{"formula": "Cu2PtS4", "sg": "Imma, No. 74", "xc": "DFT-HSE06", "calculated band gap [eV]": 0.00}
{"formula": "C18H26CuN4O4", "sg": "P-1, No. 2", "xc": "r2SCAN+rVV10", "pressure derivative of the band gap [meV/GPa]": 3.4, "calculated bandgap volume deformation potential αV [eV]": -0.04, "calculated change in the smallest direct energy gap per unit volumetric strain [eV]": 0.54, "bulk modulus B [GPa]": 12.4}
{"formula": "Ag5InSn2", "sg": "I4/mmm, No. 139", "xc": "DFT-r2SCAN", "product of resistivity and electron mean free path along the least favourable axis [×10⁻¹⁶ Ω m²]": 11.6}
{"formula": "SrMg2Bi2", "sg": "I4/mmm, No. 139", "xc": "r2SCAN+rVV10", "closest Mg–Bi contact distance [Å]": 2.94, "closest Sr–Bi contact distance [Å]": 3.70}
{"formula": "Ba2AuBi5", "sg": "I4mm, No. 107", "xc": "r2SCAN+rVV10", "average partial charge on barium by Bader partitioning [e]": 1.24, "average partial charge on gold by Bader partitioning [e]": -0.73, "average partial charge on bismuth by Bader partitioning [e]": -0.35}
{"formula": "Pd2Cu5Au5", "sg": "C2/m, No. 12", "xc": "DFT-r2SCAN", "Bader volume averaged over Pd sites [Å³]": 15.7, "Bader volume averaged over Cu sites [Å³]": 11.3, "Bader volume averaged over Au sites [Å³]": 17.7}
{"formula": "RuGe", "sg": "Pnma", "xc": "DFT-r2SCAN", "L*": 75, "CIELAB a* (+ red, − green)": 0.00, "CIE 1976 b* coordinate": -1, "C*": 1}
{"formula": "Cr4GeSiC2", "sg": "P-6m2, No. 187", "xc": "DFT-r2SCAN", "average partial charge on chromium by Bader partitioning [e]": 1.05, "average partial charge on germanium by Bader partitioning [e]": -0.60, "average partial charge on silicon by Bader partitioning [e]": -0.50, "average partial charge on carbon by Bader partitioning [e]": -1.55}